[r²SCAN] Ta4SiP (#124): absorption of a small sphere in water (400 to 700 nm) = 11 μm²/μm³, absorption of a small sphere in water (700 to 1350 nm) = 5.2 μm²/μm³
[r²SCAN] LaPd3Si (#74): absorption of a small sphere in water (400 to 700 nm) = 19 μm²/μm³, absorption of a small sphere in water (700 to 1350 nm) = 5.2 μm²/μm³